Simulation summary

- Ti2HfSrBa2O9 (space group No. 65): HSEsol (remark: doubtful: it includes the strain energy of another functional's geometry) ΔE_mix vs. Cmmm Ba2SrTi3O9 and Cmmm Ba2SrHf3O9 10.17 meV per atom